When PbMgGeCl₆ in P-31c is calculated with r²SCAN+rVV10, the energy above hull is 54 meV/atom, the cohesive energy is 3.37 eV/atom, the density is 3.65 g/cm³ and the formation energy with spin-orbit coupling is -1.462 eV/atom.
When the Y-Mg compound Y₅Mg₂₄ in I-43m is calculated with DFT (r2SCAN), the net magnetic moment is 0.0 μB/atom.